According to r2SCAN+rVV10, hexagonal WS₂(0001) with a hexagonal NbSe₂(0001) overlayer (remark: this method failed a lab check: work of separation) has a work of separation of 0.32 J/m². According to r2SCAN+rVV10, C2/m Hf2Te(100) on P2/c ZnWO4(110) (remark: this method failed a lab check: work of separation) has a work of separation of 1.67 J/m². According to r2SCAN+rVV10, hexagonal MnAs(101̄0) with a monoclinic NbAs₂(001) overlayer has a work of separation of 1.93 J/m², a shortest distance across of 2.55 Å and a contact potential of -0.89 eV. According to r2SCAN+rVV10, monoclinic CuAl(001) with a hexagonal WN(101̄0) overlayer has a work of separation of 2.25 J/m², a shortest distance across of 1.92 Å and a contact potential of 1.00 eV. According to r2SCAN+rVV10, Co(0001) on Y2SiO5(001) (X2 oxyorthosilicate structure) (remark: this method failed a lab check: a work of adhesion's change between two substrates) has a work of separation of 1.05 J/m², a work of adhesion (at most twice the metal's surface energy) of 1.05 J/m² and a contact angle of 126 degrees. At the r2SCAN+rVV10 level, cubic ZrO₂(110) with a cubic LaAlO₃(110) overlayer shows a work of separation of 1.97 J/m², a shortest distance across of 2.10 Å and an interface dipole of 0.58 eV. According to r2SCAN+rVV10, monoclinic Ni₃Sn₄(100) with a tetragonal FePd(001) overlayer has a work of separation of 3.21 J/m², a shortest distance across of 2.33 Å and a contact potential of 0.14 eV. According to r2SCAN+rVV10, tetragonal NbP(103) with a tetragonal CuAl₂(211) overlayer has a work of separation of 2.31 J/m², a shortest distance across of 2.24 Å and a contact potential of -0.73 eV. According to r2SCAN+rVV10, the Sn(100)–Ti-terminated Ti₂SnC(0001) (211 MAX structure) interface has a work of separation of 3.31 J/m², a work of adhesion (at most twice the metal's surface energy) of 1.19 J/m², a contact angle of 0 degrees and a spacing of 2.30 Å. At the r2SCAN+rVV10 level, tetragonal InGaSb₂(100) [zincblende (110)] with a cubic ScNiBi(110) overlayer shows a work of separation of 1.84 J/m², a shortest distance across of 2.53 Å and an interface dipole of -0.23 eV. According to r2SCAN+rVV10, rhombohedral SrUO₄(011̄2) with a hexagonal Si₃N₄(0001) overlayer has a work of separation of 2.70 J/m², a shortest distance across of 1.66 Å and an interface dipole of 1.96 eV. At the r2SCAN+rVV10 level, rock-salt NiO(100) with an orthorhombic RuP₂(101) overlayer shows a work of separation of 1.39 J/m², a shortest distance across of 2.35 Å and an interface dipole of 0.76 eV. At the r2SCAN+rVV10 level, the In(101)–Nb₂O₅(110) (B-type pentoxide structure) interface (remark: this method failed a lab check: a work of adhesion's change between two substrates) shows a work of separation of 0.65 J/m², a work of adhesion (at most twice the metal's surface energy) of 0.65 J/m² and a contact angle of 75 degrees. At the r2SCAN+rVV10 level, Au(111) on WO3(010) (monoclinic tungsten trioxide structure) (remark: this method failed a lab check: a work of adhesion's change between two substrates) shows a work of separation of 0.40 J/m², a work of adhesion (at most twice the metal's surface energy) of 0.40 J/m² and a contact angle of 132 degrees. At the r2SCAN+rVV10 level, Pm-3m BaMoO3(100) on F-43m InAs(100) (remark: this method failed a lab check: work of separation) shows a work of separation of 1.03 J/m². At the r2SCAN+rVV10 level, Fm-3m Co(111) on Cmcm SrSn(010) shows a work of separation of 1.67 J/m², a shortest distance across of 2.71 Å and a contact potential of 2.93 eV. At the r2SCAN+rVV10 level, orthorhombic AlInN₂(100) [wurtzite (11-20)] with a rhombohedral MoB₂(101̄4) overlayer (remark: this method failed a lab check: work of separation) shows a work of separation of 2.38 J/m². According to r2SCAN+rVV10, cubic YB₁₂(110) with a tetragonal TaRu(101) overlayer has a work of separation of 5.10 J/m², a shortest distance across of 2.16 Å and a contact potential of -0.72 eV. According to r2SCAN+rVV10, trigonal SrMg₂Sb₂(0001) with a hexagonal BN(0001) overlayer has a work of separation of 0.30 J/m², a shortest distance across of 3.24 Å and an interface dipole of -0.57 eV. According to r2SCAN+rVV10, bixbyite Gd₂O₃(110) with a monoclinic InTaO₄(110) overlayer has a work of separation of 2.74 J/m², a shortest distance across of 1.96 Å and an interface dipole of 2.01 eV. According to r2SCAN+rVV10, tetragonal NiSi₃P₄(100) with a tetragonal Hf₃Ge₂(100) overlayer (remark: this method failed a lab check: work of separation) has a work of separation of 3.08 J/m². At the r2SCAN+rVV10 level, cubic Rb₂TeCl₆(111) with a hexagonal InN(0001)A overlayer shows a work of separation of 0.65 J/m², a shortest distance across of 1.75 Å and an interface dipole of -0.41 eV. According to r2SCAN+rVV10, Ni(111) on N-ended Ta2N(11−21) (ε-Fe2N structure) (remark: this method failed its lab check) has a work of separation of 3.20 J/m², a work of adhesion (at most twice the metal's surface energy) of 3.20 J/m² and a contact angle of 73 degrees. At the r2SCAN+rVV10 level, corundum-type Cr₂O₃(011̄2) with a triclinic HfZrO₄(001) [baddeleyite (001)] overlayer shows a work of separation of 2.74 J/m², a shortest distance across of 1.91 Å and an interface dipole of -0.15 eV. At the r2SCAN+rVV10 level, Pm-3m NdZn(110) on Fm-3m PbSe(110) (remark: this method failed a lab check: work of separation) shows a work of separation of 1.56 J/m². According to r2SCAN+rVV10, Fm-3m Tl2PtCl6(111) on R-3 CrGeTe3(0001) has a work of separation of 0.29 J/m², a shortest distance across of 3.59 Å and an interface dipole of 0.24 eV. According to r2SCAN+rVV10, rhombohedral AgScO₂(011̄2) with an orthorhombic WP₂(010) overlayer (remark: this method failed a lab check: work of separation) has a work of separation of 0.74 J/m². At the r2SCAN+rVV10 level, orthorhombic OsP₂(010) with a cubic BeS(110) overlayer shows a work of separation of 0.57 J/m², a shortest distance across of 2.06 Å and an interface dipole of -0.55 eV. According to r2SCAN+rVV10, Y(0001) on C(110) (diamond structure) (remark: this method failed its lab check) has a work of separation of 4.77 J/m², a work of adhesion (at most twice the metal's surface energy) of 2.42 J/m² and a contact angle of 0 degrees. According to r2SCAN+rVV10, trigonal La₂O₃(011̄1) with an orthorhombic BiVO₄(010) overlayer has a work of separation of 0.84 J/m², a shortest distance across of 2.17 Å and an interface dipole of 1.69 eV. At the r2SCAN+rVV10 level, orthorhombic NiSi(001) with an orthorhombic ZrSi(010) overlayer shows a work of separation of 2.80 J/m², a shortest distance across of 2.24 Å and a contact potential of -0.02 eV. According to r2SCAN+rVV10, cubic RbH(100) with a tetragonal Ti₅Si₄(001) overlayer (remark: this method failed a lab check: work of separation) has a work of separation of 0.91 J/m².